amorphous Ga-Zn-O with Ga:Zn = 5:1, O atom (bonded to 3 Ga at 1.79 to 1.93 Å), defect-free, quenched sample 6 | LAK on r2SCAN geometries (remark: such values missed their lab check; a learned potential made the glass) | ¹⁷O C_Q: 4.30 MHz
the aqueous cleavage of the Si-H bond of Si(OH)3-H by acid hydrolysis with H3O⁺, 3 further explicit waters, etchant at 1 mol/L, associative path | ωB97M-V/C-PCM//B3LYP-D4 (remark: this method missed its lab check; a structure keeps a stray imaginary mode; probably too high, as the hydronium must stay beside the bond) | relative Gibbs energy of the post-reaction complex (25 °C, separated reactants as zero): -40.1 kJ mol⁻¹
amorphous In-Zn-O with In:Zn = 1:1, O atom (bonded to 3 In and 1 Zn at 2.09 to 2.19 Å), defect-free, quenched sample 6 | LAK on r2SCAN geometries (remark: such values missed their lab check; a learned potential made the glass) | ¹⁷O C_Q: 1.18 MHz
binding of CH₂N₅⁻ to [Pt(CH₃N₅)(OH)(H₂O)₂]⁺ in water to form [Pt(CH₂N₅)₂(H₂O)₂] and H₂O, ligand, in any protonation state: 5-aminotetrazolate | PBE0-D3(BJ)/SMD//B3LYP-D4 with no outer waters (remark: the same calculation in ωB97M-V/SMD missed its lab check; the method's mean absolute error on like measurements is 10.0 log units) | log₁₀ K_bind (25 °C): 14.7
bulk solid phase of NiO (Fm-3m), etch reaction NiO(s) + 2 Htfac(g) → Ni(tfac)2(g) + H2O(g) (tfac = trifluoroacetylacetonate) | RPBE//r2SCAN+rVV10 (remark: only r2SCAN+rVV10 has a lab check's verdict; another spin state is close in energy) | overall reaction energy, normalised to the number of atoms removed: -0.72 eV
single adatom of Ag at a step of type A (square microfacet) on Rh(111) | GGA-PBEsol (remark: the same calculation in r2SCAN+rVV10 missed its lab check on metal adatoms) | E_ads at the step foot (vs. free atom, negative = bound): -3.459 eV
O_i point defect near the interface of a-HfO₂ on a-In₂O₃, 0.0 Å into the amorphous HfO2 from interface 1, bonded to 1 Hf + 2 O at charge +2, bonded to 2 Hf + 1 In at charge -2 | HSE06 hybrid DFT (remark: one site in one model; not converged with the cell's size; this method missed its lab check) | (+2/+1) charge transition level above the a-In₂O₃ VBM: 0.94 eV | (+2/+1) charge transition level below the CBM of amorphous In₂O₃: 1.10 eV | (+2/+1) charge transition level above the a-HfO₂ VBM: 1.24 eV | (+2/+1) charge transition level below the CBM of amorphous HfO₂: 4.32 eV
reaction AlH(EtCp)* → AlH* + (EtCp)* on Al/Ir-terminated IrAl(110) | harmonic transition-state theory on optB88-vdW//rev-vdW-DF2 (remark: the same calculation in rev-vdW-DF2 missed its lab check on barriers; an adsorbate's ring lies on the surface, and has nearly left its metal) | log10 of the rate constant of the forward reaction in s⁻¹ at 200 °C: 9.8 | log10 of the rate constant of the forward reaction in s⁻¹ at 300 °C: 10.5 | log10 of the rate constant of the forward reaction in s⁻¹ at 400 °C: 10.9
luzonite-type Ga₀.₇₅Al₀.₂₅As, molybdenum at the aluminum position (Mo_{Al}), an ordered alloy | r2SCAN meta-GGA (remark: this charge state isn't settled) | shortest Mo–As bond length, q = 0: 2.46 Å | off-center distance of the Mo dopant, charge state 0: 0.01 Å
Ga_i point defect near the interface of a-Al₂O₃ on a-InGa₃Zn₂O₈, 2.3 Å into the amorphous InGa3Zn2O8 from interface 1, bonded to 4 O at charge +3, Fermi level at the VBM of amorphous InGa3Zn2O8, against α-Ga | HISS (remark: one site in one model; includes a wider rearrangement of the stack; not converged with the cell's size; an unsure charge correction; a hybrid's energy for a metal is a doubtful reference; not checked against measurements) | formation energy, charge state +3: -11.04 eV
an extra O atom in amorphous Cu50Ta50, mean over cells, most stable site half filled in equilibrium with ideal triplet O2 gas | r2SCAN meta-GGA (remark: not checked against measurements; the glass itself settled at a site, which makes this unsure; a most stable site has a host atom moved to another place, and a lower one may have been missed; a learned potential made the glass) | base-10 logarithm of the gas pressure in bar at 25 °C: -131.3 | base-10 logarithm of the gas pressure in bar at 100 °C: -103.0 | base-10 logarithm of the gas pressure in bar at 400 °C: -52.9
a single B adatom on bare Ge(100), with buckled dimers (p(2×2)) | HSE06//r2SCAN+rVV10 (remark: the same calculation in r2SCAN+rVV10 missed its lab check on barriers; the adatom is metastable, as it's lower once it enters or rearranges the surface; it may sink or react before it hops) | ΔE_hop, second easiest direction: 0.904 eV
bare tetragonal SrTiO3(001), TiO2-ended, ordered monolayer of the carboxylic acid C7H6O2 (R-COOH → RCOO* + H*, R = phenyl, H* on a surface anion), 2.2 molecules per nm², 2 per cell | rev-vdW-DF2 | average number of bonds to the surface: 2 per molecule | bond length ⟨r(O_mol–Ti_surf)⟩: 2.04 Å
Si–O bond cleavage in SiF₃-OGa(OH)₂(H₂O) (gallium silicate cluster model) by HF₂⁻ in aqueous solution, 3 further explicit waters, etchant at 1 mol/L, associative path | PBE0-D3(BJ)/SMD//B3LYP-D4 (remark: this method missed its lab check; includes the metal's uptake of water; the metal may hold too few waters; forms with a further bridge, which can be much lower, were left out) | ΔG(INT4) vs. separated reactants (adduct, 25 °C): -10.7 kJ mol⁻¹ | free energy of TS5 (Si-O bond breaking) at 25 °C with respect to the separated reactants: -9.6 kJ mol⁻¹ | relative Gibbs energy of the post-reaction complex (25 °C, separated reactants as zero): -23.4 kJ mol⁻¹
solid CaMg(hmds)4, molecular crystal, space group P-1, 2 formula units per primitive cell, an ordered model of a disordered crystal | rev-vdW-DF2 | average Mg–N bond length: 2.076 Å | average Ca–N bond length: 2.421 Å | mean bridged Ca-Mg distance: 3.205 Å | shortest intermolecular hydrogen–hydrogen contact distance: 2.15 Å | smallest intermolecular C–H separation: 2.89 Å | smallest intermolecular Si–H separation: 3.44 Å
Si (Fd-3m), Ga replacing Si at a full screw dislocation, Burgers vector 1/2⟨110⟩, line along ⟨110⟩, core structure: glide set, reconstructed with a double period, one defect per 15.4 Å of line | r2SCAN meta-GGA | nearest-neighbour distance of Ga in the bulk, charge state -1: 2.38 Å | Löwdin charge of Ga in the bulk, charge state -1: -0.26 e
cubic BN (F-43m) with Zn on 1.56% of the B sites (1.3×10²¹ cm⁻³), periodic array of neutral dopants, at the undoped r2SCAN lattice, no spin-orbit coupling | HSE06 on r2SCAN geometries (remark: not checked against measurements; unreliable, as the coarse k-mesh may polarize the carriers falsely; its carriers are neither clearly free nor bound) | minority-minus-majority spin splitting of the conduction band minimum (CBM): 0.005 eV
gaseous PtMe3(NH2), name: amidotrimethylplatinum | CCSD(T)//ωB97X-D3(BJ) (remark: not checked against measurements; lacks the spin-orbit correction) | vertical electron detachment energy of the anion: 3.30 eV
amorphous In-Ga-Zn oxide (In:Ga:Zn = 2:1:2), O atom (bonded to 3 In and 1 Zn; 3.26 Å from the defect) at an O vacancy (charge +2; the missing O was bonded to 2 In, 1 Ga and 1 Zn; nearest metals Zn at 2.0 Å, Ga at 2.5 Å, In at 2.6 Å, In at 2.7 Å and Ga at 2.8 Å) | r2SCAN meta-GGA (remark: not checked against measurements; a learned potential made the glass; without the cell's charged background, about 0.2 eV higher per unit of positive charge; with the core hole its sign may differ) | O 1s BE shift (initial state only) vs. mean O BE of the defect-free film: 0.72 eV | change in the atom's initial-state O 1s binding energy on introducing the defect: 0.25 eV
the reaction SiI3OC(CH3)(CHC(CH3)(O))* → acac* + SiI3* on Ni/Si-terminated NiSi(010) (axes b < a < c), acac: acetylacetonate | harmonic transition-state theory on RPBE//rev-vdW-DF2 (remark: it probably has a faster way to split; may include a sideways shift of the top layer, which this method favours; only an estimate, as no saddle converged) | log10 of the reaction probability per gas-surface collision at 300 °C: -4.6
Ta₅N₆ (P6₃/mcm), added Zr atom, having taken the site of one Ta, which it pushed off | r2SCAN meta-GGA | q_Bader(Zr): 2.25 e | local magnetic moment on Zr: 0 μ_B | relaxation volume ΔV_rel: 11.5 Å3 | nearest Zr–N separation: 2.12 Å
bixbyite In₂O₃, gallium–fluorine complex (Ga_{In}–Fᵢ), charge 0, spin 1/2, on the In site with 6 O at a mean 2.18 Å, about C1 symmetry, nucleus: F with 2 In at 2.11 to 2.14 Å and 1 O at 2.34 Å, part of the defect, 2.34 Å from the atom with the most spin | r2SCAN on HSE06 geometries (remark: in a test radical the isotropic part was over 25% off the all-electron value) | ¹⁹F isotropic hyperfine interaction A_iso: 103 MHz | ¹⁹F axial hyperfine parameter (A∥ − a_iso)/2: 119 MHz
m-HfO₂, carbon–lutetium complex (C_{O}–Lu_{Hf}), charge +2, spin 1/2, on the O site with 3 Hf at a mean 2.08 Å, about C1 symmetry, nucleus: C with 2 O at 1.37 to 1.41 Å, 2 Hf at 2.30 to 2.50 Å and 1 Lu at 2.65 Å, part of the defect and with the most spin | r2SCAN on HSE06 geometries | net spin within the atom's Voronoi cell: 0.537 electrons
Ta₄N₃ (I4/mmm), palladium at the nitrogen position (Pd_{N}), vacancy-ordered rock-salt structure, the lowest of the inequivalent sites | optB86b-vdW on r2SCAN geometries (remark: not checked against measurements) | dissolution energy of Pd with bulk Pd and N₂ as reference states: 6.94 eV